DFT results

reaction MoO2(CH3)I* + H* → MoO2I* + CH4* on the Mo(110) surface | rev-vdW-DF2 (remark: the saddle is only one stage's, and another may be higher; DFT didn't follow the whole path) | length of the breaking Mo-C bond in the transition state 2.23 Å | transition-state C–H distance for the bond being formed 1.50 Å | imaginary frequency of the transition state (magnitude, rigid slab) 883 1/cm | net QTAIM charge on the adsorbate in the transition state -2.08 e | ZPE correction to the forward barrier -0.01 eV